Calculated properties

[DFT-r2SCAN] Er2FeSi2 [C2/m]: ε_2^inter(0.5 eV) = 40, ε_2^inter(0.75 eV) = 31, ε_2^inter(1 eV) = 28, ε_2^inter(1.25 eV) = 27, ε_2^inter(1.5 eV) = 21, ε_2^inter(2 eV) = 18